Simulation summary

| crystal | symmetry | functional | total magnetic moment allowing for noncollinear order [μB per formula unit] |
|---|---|---|---|
| cubic VFe2Si | No. 225 | r2SCAN, by a search for non-collinear orders | 0.00 |
| cubic Ta2Ru2LaBa3O12 | No. 224 | r2SCAN, by a search for non-collinear orders | 1.00 |